{"compound": "TiVWSi₆", "space_group": "Fmm2", "method": "PBEsol", "Debye temperature ΘD from the average sound velocity [K]": 666.5}
{"compound": "Ti2Nb4CN5", "space_group": "P3m1", "method": "PET-OMat-S (machine-learned potential)", "bulk modulus B [GPa]": 279}